DFT (PBEsol) predicts that Hf3Mn2Co2 (C2/m, monoclinic) has a ⟨d⟩ from the Mn site to its 2 NNs of 2.459 angstrom.